Calculated properties

Within PET-OMAD-S+D3(BJ) (machine-learned potential), SiAsH [R3m] (remark: doubtful: it relaxed to a cell whose proportions differ from the given one's by over 8%) is found to have a volume of 17.1 Å³ per atom. rhombohedral In<sub>3</sub>AlPAs<sub>3</sub> [R3m] (uniaxial strain ∥ [1-100]: -3%) was studied in r2SCAN, where its volume equals 26.0 Å³ per atom. orthorhombic MgHgS<sub>2</sub> (magnesium mercury sulfide) [Pmc2<sub>1</sub>] was studied in r2SCAN, where its volume equals 24.3 Å³ per atom. Within r2SCAN+D3(BJ), AuS2Br [C2221] is found to have a volume of 26.1 Å³ per atom. Within PBEsol, tetragonal AgZnAsO<sub>4</sub> [I-4] is found to have a volume of 14.5 Å³ per atom. Within PBEsol, rhombohedral cesium hexafluoroaurate [R-3m] is found to have a volume of 18.8 Å³ per atom. Within rev-vdW-DF2, monoclinic SnPdTe<sub>3</sub>S [Cm] is found to have a volume of 26.4 Å³ per atom. Within SevenNet-l3i5 (machine-learned potential), Ba2ScZrO6 [Fm-3m] is found to have a volume of 15.2 Å³ per atom. cubic CoNi<sub>7</sub> intermetallic [Fm-3m] was studied in HSE12 (remark: doubtful), where its volume equals 11.4 Å³ per atom. trigonal Ga<sub>6</sub>P<sub>5</sub>Sb [P3m1] was studied in optB88-vdW, where its volume equals 22.6 Å³ per atom. tetragonal KAuC<sub>2</sub> (potassium gold carbide) [P4<sub>2</sub>/mmc] was studied in r2SCAN, where its volume equals 24.7 Å³ per atom. In2BP3 [I-4m2] was studied in LDA, where its volume equals 19.5 Å³ per atom.